Computed values

DFT (PBE) run on body-centered cubic Mo, (110)-oriented surface, 13.4 Å film finished: mean distance to the nearest neighbour = 2.679 Å, distance between the film's outermost nuclei = 10.99 Å, shortest distance between two atoms = 2.650 Å
AM05 run on orthorhombic PtSi [Pnma, orthorhombic], (010)-oriented surface, 3.6 Å film finished: work function = 5.0 eV; vs measured: PtSi (Pnma): work function = 5.4 eV (300 K)
DFT (PBEsol) run on K2Sn2O3 [I213, cubic], neutral native K interstitial (K_i), 28-atom cell, from the pure elements finished: formation energy = 2.9 eV
DFT (PBEsol) run on rocksalt ZrN, (110)-oriented surface, 4.9 Å film finished: work function = 3.2 eV; vs measured: ZrN (Fm-3m): work function = 3.9 eV
DFT (PBEsol) run on Fe3Co3NiPd2 [P31m, trigonal], (10-10)-oriented surface, 7.7 Å film finished: work function = 4.5 eV
DFT (r2SCAN) run on IrCoCuAl3 [P4mm, tetragonal], Ga replacing Al (Ga_Al) (next to 4 Cu and 4 Ir), 1 in 12 finished: substitution energy = 0.9 eV
DFT (PBE) run on SnSiC2 [I-42d] finished: hole mass (harmonic mean over directions) = 0.403 m_e, shear modulus (Hill average) = 126.5 GPa, Young's modulus (Hill average) = 302.3 GPa, elastic constant C11 = 283.2 GPa, elastic constant C12 = 103.1 GPa
PET-MAD-S 1.6 (machine-learned potential) run on HfZr2TiN4 [P4/mmm, tetragonal] finished: bulk modulus = 223 GPa
DFT (LDA) run on NbSbI [P-6m2, hexagonal] finished: density of states within about 0.4 eV of the Fermi level = 0.592 states/eV per atom
MACE-MPA-0 (machine-learned potential) run on Ti2NCl [P-3m1] (remark: doubtful: it relaxed to a cell whose proportions differ from the given one's by over 8%) finished: formation energy = -1.3 eV per atom
DFT (PBEsol) run on MnFePd3Ni3 [P-4m2, tetragonal], neutral Ni vacancy (V_Ni) (next to 4 Fe, 4 Ni and 4 Pd), 32-atom cell, from the pure elements finished: formation energy = 1.7 eV
revTPSS run on anti-K2NiF4-type Ca4Bi2O finished: hole mass (harmonic mean over directions) = 0.197 m_e
PBE+D3(BJ) run on HfSSe [P3m1, trigonal] finished: volume = 23 Å³ per atom
LAK run on RbSrCO3F, (11-20) film, about 8 Å thick finished: electron affinity = 1.6 eV
HSE06@PBE run on SnGeSb4Te8 [Cm], sheet, 1 layer finished: calculated band gap = 0.5 eV
DFT (PBEsol) run on A15 Mo3Os finished: lattice constant a = 4.943 Å; vs measured: a = 4.973 Å (A15)
DFT (PBEsol) run on NbWV2O8 [Cmm2, orthorhombic], neutral vanadium vacancy (Vac_V) (site 1 of 2), 24-atom cell finished: mean outward shift of the defect site's first shell of neighbours = 0.122 Å, largest shift of a host atom = 0.177 Å
SevenNet-0 (machine-learned potential) run on FeSi-type RuSi [P213], neutral Si vacancy, 32-atom cell, Si-rich finished: formation energy = 1.7 eV
DFT (PBEsol) run on MnCo2 [P-3m1, trigonal], (0001)-oriented surface, 11.9 Å film (remark: doubtful) finished: mean distance to the nearest neighbour = 2.371 Å, distance between the film's outermost nuclei = 9.739 Å, shortest distance between two atoms = 2.355 Å
DFT (r2SCAN) run on Sn2Si4C5Ge [Pm, monoclinic], neutral C-on-Sn antisite defect (C_Sn) (4-fold site), 24-atom cell finished: density of states within about 0.4 eV of the Fermi level = 0.126 states/eV per atom
optB88-vdW run on AgIn [C2/m], (100) surface, 11.9 Å film finished: density of states within about 0.2 eV of the Fermi level = 0.332 states/eV per atom
DFT (PBE) run on Sn2Si6Ge3C5 [Imm2, orthorhombic] finished: mean distance from C to its 4 nearest neighbours = 2.067 Å
DFT (PBE) run on V2B3 [Cmcm], (001) surface, 6.0 Å film finished: mean distance to the nearest neighbour = 1.922 Å, distance between the film's outermost nuclei = 4.527 Å, shortest distance between two atoms = 1.709 Å
DFT (PBE) run on WMoSeTe3 [P3m1, trigonal], Bi replacing Te (Bi_Te) (site 1 of 3), 1 in 12 finished: calculated widest gap near the Fermi level = 0.363 eV, calculated gap between filled and empty levels = 0.000 eV
PET-OMAD-S (machine-learned potential) run on HfZr3O8 [I-42m, tetragonal] finished: energy of mixing from HfO2 and ZrO2 in the P42/nmc structure = 0.308 meV/atom
PET-OMat-S (machine-learned potential) run on PdNiGe [Pmn21, orthorhombic], (100)-oriented surface, 7.8 Å film finished: surface energy = 1.3 J/m²
DFT (PBEsol) run on CdMgSSe [R3m, rhombohedral], neutral S-on-Se antisite defect (S_Se), 28-atom cell, from the pure elements (remark: doubtful) finished: formation energy = -0.2 eV
DFT (PBEsol) run on SnSiO4 [Cmmm, orthorhombic], (010)-oriented surface, 16.3 Å film (remark: doubtful: it includes the strain energy of another functional's geometry) finished: surface energy = 1.3 J/m²
RPBE run on WSi3C4 [P3m1, trigonal] finished: density of states within about 0.4 eV of the Fermi level = 0.192 states/eV per atom
DFT (PBEsol) run on alpha-Sn [Fd-3m, cubic], (111)-oriented surface, 7.5 Å film, hydrogen-capped finished: surface energy relative to the bulk and H2 molecules = 0.389 J/m²
DFT (PBEsol) run on Pb3SnSeTe3 [P4/mmm, tetragonal], Bi replacing Se (Bi_Se), 1 in 4 finished: substitution energy = 1.5 eV
DFT (PBEsol) run on GaAlN2 [Pmn21, orthorhombic], (100)-oriented surface, 6.3 Å film finished: calculated smallest direct gap = 2.302 eV